Computed values

monoclinic Cd1 Mg1 Te4 Zn2 in Pm by GGA-PBEsol => orientationally averaged effective hole mass (harmonic average) 0.238 m_0, Voigt–Reuss–Hill shear modulus 17.24 GPa, Young's modulus (Voigt–Reuss–Hill average) 45.70 GPa, Poisson's ratio (Voigt–Reuss–Hill average) 0.326, isotropic aggregate V_P 3.561 km/s
tetragonal Bi1 In2 Pt4 Sb1 Ti4 in I-4, [110] axis strained uniaxially by +4.5% by r2SCAN+D3(BJ)-ATM => strain energy 18.94 meV atom⁻¹, stress along the uniaxial loading direction (positive for tension) 6.856 GPa
monoclinic Ba3 Cl2 I1 P3 Sr3 in Cm, -2.4% equibiaxial strain in (001) by PET-OMat-S (machine-learned potential) => strain energy 7.621 meV atom⁻¹, average in-plane stress (tensile positive) -1.468 GPa
monoclinic Ag1 Sb1 Se1 in C2/m by r2SCAN+D4+SOC => formation enthalpy -0.07 eV atom⁻¹
trigonal Ir1 Te2 Tl1 in P-3m1 by optB88-vdW => formation enthalpy -0.14 eV atom⁻¹
monoclinic C1 Si1 in C2/m by HSE => calculated E_g^dir 1.685 eV; vs experimental value: C1 Si1 (3C, F-43m): smallest direct gap 6.0 eV (298 K)
tetragonal B2 N1 P1 in P-4m2 by r²SCAN => lowest zone-centre optic mode frequency (negative when imaginary) 427.5 1/cm, κ_l,avg (300 K) 92.93 W/mK, 300 K lattice thermal conductivity (LTC) transverse to the c axis 93.31 W/mK, κ_L along the c axis at 300 K 92.15 W/mK, average lattice thermal conductivity of the isotopically pure crystal at 300 K 98.60 W/mK
trigonal Al1 In5 P4 Sb2 in P3m1 by GGA-PBEsol => volume 27.3 Å^3/atom
rhombohedral Cd5 Hg1 S4 Te2 in R3 by HSE => volume 28.6 Å^3/atom
cubic Au3 Nb1 Te4 in P-43m by PET-MAD-S 1.6+D3(BJ) (machine-learned potential) => volume 29.5 Å^3/atom
WMoO4 in Cmmm by GGA-PBEsol => calculated E_g 0.00 eV
monoclinic Mn1 Ni2 Pt2 in C2/m by SevenNet-0 (machine-learned potential) (remark: not the ground state) => volume 13.2 Å^3/atom